pyrite-type MgTe2 (Pa-3) by QSGW with the vertex => bandgap Eg (QSGW + vertex) 2.21 eV, minimum direct band gap from QSGW with vertex corrections 2.24 eV
2H-molybdenum diselenide by QSGW with the vertex => bandgap Eg (QSGW + vertex) 1.32 eV, minimum direct band gap from QSGW with vertex corrections 1.65 eV [observed: band gap = 1.1 eV (2H, indirect), smallest direct gap = 1.42 eV (bulk)]
ordered Ge0.25Si0.75 (I-42d, no. 122) by QSGW with the vertex => bandgap Eg (QSGW + vertex) 1.29 eV, minimum direct band gap from QSGW with vertex corrections 1.39 eV
MnAlSi (P4/nmm) by QSGW with the vertex => bandgap Eg (QSGW + vertex) 0.83 eV, minimum direct band gap from QSGW with vertex corrections 1.23 eV
Ba2SbI (R-3m, no. 166) by QSGW with the vertex => bandgap Eg (QSGW + vertex) 2.15 eV, minimum direct band gap from QSGW with vertex corrections 2.22 eV
AgZn2GaSe4 (I-4, no. 82) by QSGW with the vertex => bandgap Eg (QSGW + vertex) 2.09 eV, minimum direct band gap from QSGW with vertex corrections 2.09 eV
NaInSeS (R3m, no. 160) by QSGW with the vertex => bandgap Eg (QSGW + vertex) 2.76 eV, minimum direct band gap from QSGW with vertex corrections 2.84 eV
Rb2Pd (Fm-3m, no. 225) by QSGW with the vertex => bandgap Eg (QSGW + vertex) 1.87 eV, minimum direct band gap from QSGW with vertex corrections 2.06 eV
Ca3Mg2O2N2 (R-3m) by QSGW with the vertex => bandgap Eg (QSGW + vertex) 4.88 eV, minimum direct band gap from QSGW with vertex corrections 4.88 eV
AgHgZnInSeS3 (P1) by QSGW with the vertex => bandgap Eg (QSGW + vertex) 1.63 eV, minimum direct band gap from QSGW with vertex corrections 1.63 eV
Li2GeSe3 (Imm2, no. 44) by QSGW with the vertex => bandgap Eg (QSGW + vertex) 2.34 eV, minimum direct band gap from QSGW with vertex corrections 2.42 eV
GaSiSe (R-3m, no. 166) by QSGW with the vertex => bandgap Eg (QSGW + vertex) 2.06 eV, minimum direct band gap from QSGW with vertex corrections 2.06 eV
LiZnInN2 (I212121) by QSGW with the vertex => bandgap Eg (QSGW + vertex) 1.53 eV, minimum direct band gap from QSGW with vertex corrections 1.53 eV
SiTeSe (C2/m, no. 12) by QSGW with the vertex => bandgap Eg (QSGW + vertex) 2.18 eV, minimum direct band gap from QSGW with vertex corrections 2.45 eV
SrCa2H6 (P-3m1, no. 164) by QSGW with the vertex => bandgap Eg (QSGW + vertex) 2.60 eV, minimum direct band gap from QSGW with vertex corrections 5.28 eV
copper tantalum telluride (P-43m, no. 215) by QSGW with the vertex => bandgap Eg (QSGW + vertex) 1.89 eV, minimum direct band gap from QSGW with vertex corrections 2.40 eV